DFT results

With DFT (PBEsol), we obtain for an iridium-on-aluminum substitution in alpha-alumina (electrically neutral) a shortest Ir–O distance around Ir (×6) of 2.03 Å and a stretching force constant between iridium and each of its 6 nearest oxygen atoms of 14.6 eV/Å².
With LDA on rescaled PBEsol geometries, we obtain for the (375) face of titanium nitride (TiN) [Fm-3m] (unreconstructed, vicinal to N-ended (111), second lowest-energy edge termination in PBEsol at midway chemical potentials, whose least coordinated atom is N with 2 neighbours, stoichiometric) (remark: not checked against measurements) an E_vac − EF of 6.61 eV. In experiments on TiN (Fm-3m), the work function is 4.7 eV.
Calculations on the Kr + Au system (two neutral atoms in free space) (lowest state found, E(AB) − E(A) − E(B)) with scalar-relativistic CCSD(T) (remark: not checked against measurements) yield a pair potential V(r) at r = 1.1 Å of 152.5 eV, a pair potential V(r) at r = 1.2 Å of 98.00 eV, a pair potential V(r) at r = 1.3 Å of 63.80 eV, a pair potential V(r) at r = 1.4 Å of 41.82 eV, a pair potential V(r) at r = 1.5 Å of 27.47 eV and a pair potential V(r) at r = 1.6 Å of 18.02 eV.
Calculations on the gas-phase dissociative ionization e⁻ + ScOF → ScO + F⁺ + 2 e⁻ with PBE0-D3(BJ)//ωB97X-D3(BJ) (remark: not checked against measurements) yield a 0 K thermochemical limit for the reaction of 23.33 eV.
Calculations on amorphous InGaZnO4 with an O vacancy, quenched at a rate of 270 K/ps (averaged over O sites coordinated by 1 In, 1 Ga and 2 Zn) with DFT (r2SCAN) (remark: a learned potential made the glass; not checked against measurements) yield a ΔE vs the average O site for the +2 charge state of 0.04 eV.
With transition-state theory on ωB97M-V//r2SCAN+rVV10, we obtain for the reaction O-H* + Mo(cht)(CO)3 → O-Mo(CO)3(cht·H)* (Mo(cht)(CO)3 = tricarbonyl(cycloheptatriene)molybdenum) at a full inhibitor layer of trimethoxy(propyl)silane (bound by Si(nPr)(OMe)3 + H* → SiC5H13O2* + CH4O; 2.8 per nm²) on amorphous SiO2 with 4.1 OH per nm² (1.45 nm² cell, gas at 10 Pa) (remark: not checked against measurements; from a constrained structure, not a true saddle; one patch of a glass that a learned potential made; the final products' energy is unknown; the slab has a lower form; with estimated vibrations) a common logarithm of the net per-site reaction rate in s⁻¹ at 150 °C, competition from other reactions ignored of -28.3, a common logarithm of the net per-site reaction rate in s⁻¹ at 250 °C, competition from other reactions ignored of -23.2 and a common logarithm of the net per-site reaction rate in s⁻¹ at 350 °C, competition from other reactions ignored of -19.7.
Calculations on the reaction [C5H7O2]* + Hf(MeCp)2Me(OMe) → Me* + [C5H7O2]Hf(MeCp)2(OMe)* (Hf(MeCp)2Me(OMe) = methoxo(methyl)bis(methylcyclopentadienyl)hafnium) at a full inhibitor layer of acetylacetone (enol) (bound by Hacac + OH* → C5H7O2* + H2O; 3.3 per nm²), less one molecule per cell, on a-HfO2 with an OH site density of 6.7 sites/nm² (1.19 nm² surface unit cell) with HSE06-D3(BJ)//r2SCAN+rVV10 (remark: not checked against measurements; a product has no bond to the surface, and might desorb; one patch of a glass that a learned potential made) yield a reaction energy with the products still adsorbed, referenced to the separated reactants of 0.24 eV.
With B3LYP-D4/C-PCM, we obtain for the first intermediate in the aqueous oxidation of the Si-H bond of Si(OH)F2-H by peracetic acid (3 further explicit waters, etchant at 1 mol/L, multistep oxidation; at this point: adduct) a Si(central)–H(leaving) bond length of 1.474 Å.
Calculations on CH3C(C)CH2 adsorbed on Ru(0001) with r2SCAN+rVV10//rev-vdW-DF2 (remark: the same calculation in rev-vdW-DF2 missed its lab check) yield a formation energy referenced to gas-phase CH4 and H2 of 2.75 eV.
With ωB97X-D3(BJ), we obtain for the transition state of the gas-phase protolysis Co(acac)2 + HCl → Co(acac)Cl + Hacac (quartet path; Hacac: acetylacetone (enol), acac: acetylacetonate) a breaking Co–O bond length of 1.99 Å, a bond order (Mayer) of the Co–O bond undergoing cleavage of 0.72, a breaking H–Cl bond length of 1.41 Å, a bond order (Mayer) of the H–Cl bond undergoing cleavage of 0.70, a distance between the Co and Cl atoms of the bond being made of 2.58 Å and a Mayer bond order of the forming Co-Cl bond of 0.35.
Calculations on the etch step (*Si)3SiF + H2O(g) + H2O(g) → (*Si)3Si(OH) + HF(g) + H2O(g) (H2O replacing F, with a second H2O as the proton's relay) on Si(111) terminated with one F per outermost Si atom (surface unit cell of 1.15 nm²) with ωB97M-V//r2SCAN+rVV10 with a CCSD(T) cluster correction (remark: not checked against measurements) yield an E_coads of both molecules before reaction (negative if bound) of -0.60 eV, a ΔE (separated reactants → separated products) of 0.24 eV, an energy change from the separated reactants to the products as adsorbed, desorption not included of -0.54 eV and an energy change on desorption of both gaseous products of 0.79 eV.
Calculations on the reaction CNH2* → NH2* + C* on W(110) with rev-vdW-DF2 yield a C-N bond length in the transition state (breaking bond) of 2.07 Å, a magnitude of the imaginary frequency at the transition state in the rigid-slab approximation of 445 1/cm, a net charge on the adsorbate at the saddle point (Bader partitioning) of -1.27 e and a ZPVE correction to the forward barrier height of -0.10 eV.
With ωB97M-V//ωB97X-D3(BJ), we obtain for gaseous SiHI (name: iodosilylene) (remark: not checked against measurements) an EA_vert of 1.20 eV, an adiabatic electron affinity (AEA) of 1.40 eV and a VDE of the anion of 1.48 eV.
Calculations on the reaction MoO2Br2 → MoOBr2* + O* at a full inhibitor layer of acetylacetone (enol) (bound by Hacac → C5H7O2* + ½ H2; 3.3 per nm²) on clean molybdenum (110) surface (1.54 nm² surface unit cell) with rev-vdW-DF2//r2SCAN+rVV10 (remark: not checked against measurements; the top may be a constrained point on the way into the layer) yield an apparent activation energy relative to the separated reactants of 0.07 eV and an ETS(inhibited) − ETS(uninhibited), each at its best site of 5.07 eV.
Calculations on monoclinic ZrO2 (P21/c) (in-plane lattice fixed to the polar phase's (011) plane at +3% biaxial strain, most stable orientation of this phase) with DFT (LDA) (remark: not checked against measurements) yield a smallest pseudocubic lattice constant of 4.892 Å, a pseudocubic lattice parameter bpc, with apc ≤ bpc ≤ cpc of 5.018 Å and a longest cell edge in the pseudocubic setting of 5.370 Å.
Calculations on an ordered monolayer of the thiol C11H24S (R-SH → RS* + ½ H2, R = undecyl) on bare Cu(100) substrate (4.51 molecules/nm², 2 per cell) with rev-vdW-DF2 (remark: this kind of calculation missed its lab check; without the metal adatoms that real thiolates bind; such changes were mostly too negative) yield a coating-induced work function change of -1.84 eV.
Calculations on a native nitrogen interstitial paired with a native nitrogen interstitial in gallium nitride (GaN) (charge state 0) with DFT (r2SCAN) yield an atoms-in-molecules (AIM) charge of one nitrogen atom 3.3 Å from the defect's center of -1.61 e and an atoms-in-molecules (AIM) charge of one gallium atom 4.3 Å from the defect's center of 1.61 e.
With PBE0-D3(BJ), we obtain for the gas-phase reaction Bi(OMe)3 → Bi(OMe)2 + OMe (remark: not checked against measurements) a bond-breaking enthalpy at 298 K of 255.8 kJ/mol and an entropy of reaction, ΔS_rxn (T = 298 K, P = 1 bar) of 183 J/(mol K).
Calculations on the gas-phase reaction NH3 + cyclo[OSiH2OSiH2OSiH2OSiH2] → NH2SiH2OSiH2OSiH2OSiH2OH (second reactant: a molecular model of a siloxane ring of four Si; surface modeled: silica) with transition-state theory with Eckart tunneling on ωB97M-V//ωB97X-D3(BJ) (remark: not checked against measurements) yield a log10 rate constant (cm3 molecule-1 s-1, 100 °C, high-P limit) of -31.0, a log10 rate constant (cm3 molecule-1 s-1, 200 °C, high-P limit) of -27.3, a log10 rate constant (cm3 molecule-1 s-1, 300 °C, high-P limit) of -24.9 and a log10 rate constant (cm3 molecule-1 s-1, 400 °C, high-P limit) of -23.1.
Calculations on H2O adsorbed on Al/Sc-terminated Al3Sc(111) with rev-vdW-DF2 yield a closest O(ads)–Sc(surf) contact of 2.30 Å and a d(O–H) in the adsorbate of 0.98 Å.
With r2SCAN ΔSCF, we obtain for a Ga atom (neighbours O at 1.84, 1.87 and 1.88 Å; H at 1.56 Å; nearest metal Zn at 2.94 Å; 1.56 Å from the defect) at interstitial H (charge -1; as H on metal; nearest metals Ga at 1.6 Å, Ga at 2.4 Å, In at 2.4 Å, Zn at 2.5 Å and Zn at 3.2 Å) in amorphous In-Ga-Zn-O (In:Ga:Zn = 1:1:2) (remark: not checked against measurements; a learned potential made the glass; usually not the lowest form at this charge; without the cell's charged background, about 0.2 eV higher per unit of positive charge) a ΔBE(Ga 2p) relative to the Ga mean in the defect-free film of -0.34 eV.
With RPBE on rescaled rev-vdW-DF2 geometries, we obtain for W in place of one Mo atom 1.2 Å below the Si-terminated hexagonal MoSi2(10-11) surface (remark: the same calculation in rev-vdW-DF2 missed its lab check on pure metals) a formation energy of substitutional W on the Mo site (referenced to the elemental solids) of 0.48 eV and a segregation energy E_seg with respect to the same type of site at a depth of 4.6 Å (negative if this site is favoured) of -0.02 eV.